Simulation summary

* ScGaCu2O4 (P-6m2, No. 187), 2/2 superlattice: revM11 theoretical band gap 8.56 eV